Computed values

Compound, Space group, Theory, Result
Ba3In2O5Cl2, I4/mmm, DD-r2SCANH with spin-orbit coupling, calculated band-gap energy 4.12 eV
NaMgAlF6, "P-31c, #163", HSE06, "calculated smallest direct band-gap energy E_g,dir 9.94 eV"
Gd(OH)Se, "P21/m, #11", r2SCAN+rVV10, mean atomic volume 17.1 Å^3/atom
CaNi2Sn2, P21/m, PBE, calculated band-gap energy 0.00 eV